Calculated properties

crystal & symmetry & case & lab value & functional & remark & result \\
\hline
Cu2TiSe3 & C2/m & - & - & HSE06 with spin-orbit coupling & - & calculated VBM–CBM gap 0.75 eV \\
Bi$_{8}$PtSi$_{7}$O$_{28}$ & No. 1 & - & - & DFT-r2SCAN & the magnetic order is undecided & largest site-resolved magnetic moment 0.58 μ_B; μ_0M_s 0.04 T; min(E$_{non}$-FM) − E$_{FM}$ 0.0 meV per magnetic atom \\
Lu$_{2}$CoGa$_{3}$ & No. 164 & (10$\bar{1}$1) surface & - & DFT-r2SCAN & perhaps lowered by a distortion & surface energy 1.26 J/m2 \\
Sc$_{3}$ReO & No. 221 & - & - & DFT-r2SCAN & - & atomic volume 16.1 Å3/atom \\
PtVO$_{4}$ & No. 65 & - & - & r2SCAN+U & - & modulus of elasticity in shear 113 GPa; Young's modulus 296 GPa \\
HfTaRe & No. 74 & (031) surface & - & DFT-r2SCAN & - & surface energy 3.16 J/m2 \\
Rb$_{2}$Al$_{2}$Sb$_{2}$O$_{7}$ & No. 164 & - & - & r2SCAN+rVV10 & - & modulus of elasticity in shear 28 GPa; Young's modulus 71 GPa \\
GdCoSi$_{2}$ & No. 63 & - & - & DFT-r2SCAN & - & bulk elastic modulus 129 GPa \\
potassium wolframate & No. 62 & (001) surface & - & r2SCAN+rVV10 & - & surface energy 0.38 J/m2 \\
La$_{4}$Pt$_{3}$Te & No. 63 & (010) surface & - & r2SCAN+rVV10 & - & surface energy 0.42 J/m2 \\
Sc$_{2}$AgAl & No. 123 & (102) surface & - & DFT-r2SCAN & - & work function 3.76 eV \\
MoSi2-type FeAl$_{2}$ & No. 139 & - & FeAl2 (P-1): formation enthalpy -81.59 kJ/mol (298 K) & DFT-r2SCAN & - & heat of formation -0.26 eV/atom \\
ordered Mg$_{3}$Ga$_{0.125}$Al$_{1.875}$N$_{4}$ & No. 1 & - & - & r2SCANh & - & net magnetic moment μ 0.00 Bohr magnetons per atom \\
YZnSn$_{2}$ & No. 129 & - & - & DFT-r2SCAN & - & atomic volume 23.2 Å3/atom \\
Zr$_{5}$CSb$_{3}$ & No. 193 & - & - & DFT-r2SCAN & - & E$_{surf}$ for the lowest-energy termination of the most easily formed face 0.93 J/m2; work function of the most stable termination of the lowest-energy surface 4.94 eV \\
Mg$_{7}$Zn$_{16}$SnS$_{24}$ & No. 6 & - & - & r2SCANh & - & net magnetic moment μ 0.00 Bohr magnetons per atom \\
LiScTe2 & P-3m1 & - & - & DFT-r2SCAN & - & heat of formation -1.40 eV/atom \\
27R-carborundum & - & (10$\bar{1}$1) surface & SiC (hexagonal, P63mc): mean surface energy 3 J/m² & r2SCAN+rVV10 & may be polar & surface energy 3.57 J/m2 \\
Nd$_{3}$WO$_{6}$(BO$_{3}$) & No. 173 & - & - & DFT-r2SCAN & - & atomic volume 13.0 Å3/atom \\
Cr2B3 & Cmcm & (151) surface & - & DFT-r2SCAN & - & work function 4.62 eV \\
Sr$_{7}$CrTi$_{6}$Ir$_{2}$O$_{24}$ & No. 8 & - & - & DFT-HSE06 & - & heat of formation -2.80 eV/atom \\
L12 TiIr$_{3}$ & No. 221 & (110) surface & - & DFT-r2SCAN & - & work function 4.56 eV \\
LaCu$_{3}$ & No. 62 & (101) surface & - & the study of adsorption in HSE06+D4 (starting from r2SCAN's structures) & - & ΔE_H* (HSE06+D4) -0.56 eV \\
scandium thiophosphate & No. 2 & - & - & r2SCAN+rVV10 & - & net magnetic moment μ 0.00 Bohr magnetons per atom \\